Simulation summary

r2SCAN+rVV10 with HSE06 band edges gives ML MoSSe (S side down) supported on Cu(111) (remark: this method failed a lab check: a barrier's change between two contacts, against spectra) a barrier height Φ_Bn of 0.358 eV and a barrier height Φ_Bp of 1.589 eV. r2SCAN+rVV10 with HSE06 band edges gives LaPt2(110) [Fd-3m] on MgTe2(110) [Pa-3] (remark: this method failed a lab check: a barrier's change between two metals on one substrate) a barrier height Φ_Bn of 0.66 eV and a barrier height Φ_Bp of 1.08 eV. r2SCAN with HSE06 band edges gives the InGaP2(001)–Sr interface (remark: this method failed a lab check: a barrier's change between two contacts on one III–V crystal; this method failed a lab check: a barrier's change between two nitrides or other such compounds on Si or Ge) a barrier height Φ_Bn of 0.84 eV and a barrier height Φ_Bp of 0.89 eV. r2SCAN with HSE06 band edges gives the Si(110)–V5Si3 interface, with segregated F (remark: this method failed its lab check) a barrier height Φ_Bn of 0.47 eV and a barrier height Φ_Bp of 0.65 eV. r2SCAN+rVV10 with HSE06 band edges gives TaN(10-11) [P-62m] on BaSiN2(010) [Cmce] (remark: this method failed a lab check: a barrier's change between two metals on one substrate) a barrier height Φ_Bn of 3.66 eV and a barrier height Φ_Bp of 0.48 eV. r2SCAN+rVV10 with HSE06 band edges gives Pnnm Pd2B(010) on Amm2 BaTiO3(010) (remark: this method failed a lab check: a barrier's change between two metals on one substrate) a barrier height Φ_Bn of 0.15 eV and a barrier height Φ_Bp of 3.36 eV. r2SCAN with HSE06 band edges predicts that VSi2 on CdZnTe2(110) (remark: this method failed a lab check: a barrier's change between two contacts on one III–V crystal; this method failed a lab check: a barrier's change between two nitrides or other such compounds on Si or Ge) has a barrier height Φ_Bn of 0.47 eV and a barrier height Φ_Bp of 1.01 eV. r2SCAN+rVV10 with HSE06 band edges predicts that the Pd(111)/In2O3(11−20) (corundum type) interface has a barrier height Φ_Bn of 0.05 eV. r2SCAN with HSE06 band edges gives the AlN(000-1)–YAs interface (remark: this method failed its lab check) a barrier height Φ_Bn of 2.30 eV and a barrier height Φ_Bp of 3.30 eV. r2SCAN with HSE06 band edges gives the O-terminated diamond(111)–TiCu2Al interface (remark: this method failed its lab check) a barrier height Φ_Bn of 3.20 eV and a barrier height Φ_Bp of 2.10 eV. r2SCAN with HSE06 band edges predicts that the AlGaN2(0001)–Ni interface (remark: this method failed its lab check) has a barrier height Φ_Bn of 2.39 eV and a barrier height Φ_Bp of 1.80 eV. r2SCAN+rVV10 with HSE06 band edges predicts that Au(111) on Sr-ended SrSnO3(010) (orthorhombic perovskite structure) has a barrier height Φ_Bn of 1.68 eV. r2SCAN+rVV10 with HSE06 band edges gives VN(100) [Fm-3m] on BeTe(100) [F-43m] (remark: this method failed a lab check: a barrier's change between two metals on one substrate) a barrier height Φ_Bn of 1.95 eV and a barrier height Φ_Bp of 0.43 eV. r2SCAN+rVV10 with HSE06 band edges gives ML SnS2 supported on Ta2Se (remark: this method failed a lab check: a barrier's change between two contacts, against spectra) a barrier height Φ_Bn of 0.209 eV and a barrier height Φ_Bp of 2.255 eV. r2SCAN with HSE06 band edges predicts that Ti2Ga on 3C-SiC(001) (remark: this method failed its lab check) has a barrier height Φ_Bn of -0.14 eV and a barrier height Φ_Bp of 2.36 eV. r2SCAN with HSE06 band edges predicts that the N-terminated diamond(001)–La5Si3 interface (remark: this method failed its lab check) has a barrier height Φ_Bn of 3.44 eV and a barrier height Φ_Bp of 1.86 eV. r2SCAN+rVV10 with HSE06 band edges predicts that Pmmn Ag3Sn(100) on F-43m SiC(111)B (remark: this method failed a lab check: a barrier's change between two metals on one substrate) has a barrier height Φ_Bn of 0.34 eV and a barrier height Φ_Bp of 1.88 eV. r2SCAN with HSE06 band edges predicts that the Ge(111)–ZrSi2 interface has a barrier height Φ_Bn of 0.35 eV and a barrier height Φ_Bp of 0.30 eV. r2SCAN+rVV10 with HSE06 band edges predicts that W2C(101) [Pbcn] on YSF(0001) [P63/mmc] (remark: this method failed a lab check: a barrier's change between two metals on one substrate) has a barrier height Φ_Bn of 1.02 eV and a barrier height Φ_Bp of 2.51 eV. r2SCAN with HSE06 band edges predicts that the InGaAs2(110)–Ir interface (remark: this method failed a lab check: a barrier's change between two contacts on one III–V crystal; this method failed a lab check: a barrier's change between two nitrides or other such compounds on Si or Ge) has a barrier height Φ_Bn of -0.20 eV and a barrier height Φ_Bp of 0.72 eV. r2SCAN+rVV10 with HSE06 band edges predicts that Ru(10-11) [P63/mmc] on SiO2(10-10) [P3221] (remark: this method failed a lab check: a barrier's change between two metals on one substrate) has a barrier height Φ_Bn of 3.70 eV and a barrier height Φ_Bp of 4.16 eV. r2SCAN with HSE06 band edges gives Pt3In on Si(110) (remark: this method failed its lab check) a barrier height Φ_Bn of 0.57 eV and a barrier height Φ_Bp of 0.55 eV. r2SCAN with HSE06 band edges predicts that the ZnSe(001)–Ni3Ga interface (remark: this method failed its lab check) has a barrier height Φ_Bn of 1.24 eV and a barrier height Φ_Bp of 1.05 eV. r2SCAN with HSE06 band edges gives the SiGe(001)–Sc5Sn3 interface (remark: this method failed its lab check) a barrier height Φ_Bn of 0.29 eV and a barrier height Φ_Bp of 0.75 eV. r2SCAN with hybrid band edges gives the amorphous Ga2Zn2O5–4H-SiC interface (remark: a learned potential made the glass; this method failed a lab check: barrier for electrons) a ΔE_c (insulator relative to the semiconductor) of -1.129 eV. r2SCAN+rVV10 with HSE06 band edges gives PaIr3(110) [Pm-3m] on AlInP2(100) [P-4m2] [zincblende (110)] (remark: this method failed a lab check: a barrier's change between two metals on one substrate) a barrier height Φ_Bn of 0.96 eV and a barrier height Φ_Bp of 1.22 eV. r2SCAN with HSE06 band edges gives the GaN(10-10)–TiGa3 interface (remark: this method failed its lab check) a barrier height Φ_Bn of 0.62 eV and a barrier height Φ_Bp of 2.53 eV. r2SCAN+rVV10 with HSE06 band edges gives Im-3m Cr(110) on P212121 As2O5(100) (remark: this method failed a lab check: a barrier's change between two metals on one substrate) a barrier height Φ_Bn of 0.08 eV and a barrier height Φ_Bp of 3.71 eV. r2SCAN+rVV10 with HSE06 band edges gives ML ZrNCl supported on Ti2CCl2 (remark: this method failed a lab check: a barrier's change between two contacts, against spectra) a barrier height Φ_Bn of 0.258 eV and a barrier height Φ_Bp of 2.623 eV. r2SCAN+rVV10 with HSE06 band edges predicts that Sb(0001) on ZnO(10−10) (wurtzite structure) has a barrier height Φ_Bn of 0.39 eV. r2SCAN with HSE06 band edges gives the AlN(0001)–Ru2Si interface (remark: this method failed its lab check) a barrier height Φ_Bn of 2.39 eV and a barrier height Φ_Bp of 3.21 eV. r2SCAN with HSE06 band edges predicts that Nb4N5 on 4H-SiC(000-1) (remark: this method failed its lab check) has a barrier height Φ_Bn of 1.94 eV and a barrier height Φ_Bp of 1.20 eV.